Q: What does transition-state theory on optB88-vdW//r2SCAN+rVV10 (no better than guessing on published processes) give for the initial uptake of tricarbonyl(trimethylenemethane)ruthenium with no inhibitor on native molybdenum oxide, modeled as amorphous MoO3 with 4.1 OH groups per nm², compared with amorphous SiO2 with 4.1 OH groups per nm² (precursor supplied at 10 Pa) (remark: r2SCAN+rVV10 missed its lab check on sticking probabilities; first steps on ideal surfaces, not a film's selectivity; one patch of a glass that a learned potential made; the reference surface relaxed to a lower form; the slab has a lower form; this approach missed its lab check on selectivity; uptake on oxidised Mo may be too low)?
A: The log₁₀ of the uptake-rate ratio of oxidized Mo to SiO2 at 150 °C is 0.1.